DFT-PBEsol predicts that Hf2Ti3ZrN6 (space group P-3m1, #164) has a density of states N(E) averaged over approximately EF ± 0.4 eV of 0.380 states/eV per atom, a G_VRH of 179.6 GPa, a Hill Young's modulus EH of 443.3 GPa, a c11 of 497.4 GPa, a c12 of 142.2 GPa and a c13 of 187.6 GPa.
DFT-HSE06 gives In6Sb3Te2Se (space group C2/m) a volume of 28.0 Å3/atom.
DFT-PBEsol predicts that HfZnAl2 (space group I4/mmm) (remark: without LO-TO splitting) has a top zone-centre optical mode of 291 cm-1.
DFT-PBEsol gives CrFe2ZnN (space group P4/mmm, #123) a ΔEf of -0.23 eV per atom.